Computed values

CaEu(OH)2Cl2 (No. 156) by r2SCAN meta-GGA → electron occupation of the 1s subshell per hydrogen atom 0.3, H 1s-band center vs. VBM (occupied states) -9.12 eV, electron occupation of the 3p subshell per chlorine atom 5.6, Cl 3p-band center vs. VBM (occupied states) -5.98 eV
Hf2ReRh (No. 225) by r2SCAN meta-GGA → electron occupation of the 5d subshell per hafnium atom 2.9, EF-referenced center of mass of the occupied Hf 5d partial DOS -2.86 eV, electron occupation of the 5d subshell per rhenium atom 6.2, EF-referenced center of mass of the occupied Re 5d partial DOS -2.18 eV, electron occupation of the 4d subshell per rhodium atom 8.2, EF-referenced center of mass of the occupied Rh 4d partial DOS -3.35 eV
AuSc4SeS2 (No. 10) by r2SCAN meta-GGA → electron occupation of the 5d subshell per gold atom 9.6, EF-referenced center of mass of the occupied Au 5d partial DOS -5.40 eV, electron occupation of the 3d subshell per scandium atom 2.0, EF-referenced center of mass of the occupied Sc 3d partial DOS -2.91 eV, electron occupation of the 4p subshell per selenium atom 4.7, EF-referenced center of mass of the occupied Se 4p partial DOS -4.75 eV
La2Pt4AgAl3 (No. 115) by r2SCAN meta-GGA → electron occupation of the 5d subshell per lanthanum atom 2.1, EF-referenced center of mass of the occupied La 5d partial DOS -2.90 eV, electron occupation of the 4f subshell per lanthanum atom 0.2, EF-referenced center of mass of the occupied La 4f partial DOS -2.28 eV, electron occupation of the 5d subshell per platinum atom 9.0, EF-referenced center of mass of the occupied Pt 5d partial DOS -3.75 eV